formula  case  theory  remark  occupied Kohn-Sham defect eigenvalue with respect to the CBM at charge -1, OH group beside two trapped electrons [eV]
interstitial H in amorphous In-Al oxide (In:Al = 2:1)  mean over sites  HISS  a learned potential made the glass; not checked against measurements; leaves out levels buried in the valence band, so may be too shallow; some of its traps are shallow in r2SCAN, and may ionise in a larger cell  -1.06
hydrogen interstitial defect in a-Ga-Sn-O, Ga/Sn = 1/1  mean over sites  r2SCAN  a learned potential made the glass; not checked against measurements; leaves out levels buried in the valence band, so may be too shallow; some of its traps are shallow in r2SCAN, and may ionise in a larger cell  -0.33
interstitial H in amorphous In-Hf oxide (In:Hf = 5:1)  mean over sites  HSE06 (relaxed in HSE06)  a learned potential made the glass; not checked against measurements; leaves out levels buried in the valence band, so may be too shallow; some of its traps are shallow in r2SCAN, and may ionise in a larger cell  -1.04
hydrogen interstitial defect in a-Sn-Zn-O, Sn/Zn = 1/1  mean over sites  HSE06  a learned potential made the glass; not checked against measurements; leaves out levels buried in the valence band, so may be too shallow; some of its traps are shallow in r2SCAN, and may ionise in a larger cell  -0.92